DFT results

Calculations on the O-S pair (interstitial O and S on Cu's site) in Cu (Fm-3m) (108-site supercell, 2.64 Å apart, sharing no host neighbours, O beside 5 Cu) with r²SCAN yield a displacement of S from the ideal lattice site of 0.68 Å.